Simulation summary

DFT-HSE06 predicts that a (110) slab of Cu3Ni7 in C2/m (10.1 Å thin film) has a net moment of 0.59 μB/atom.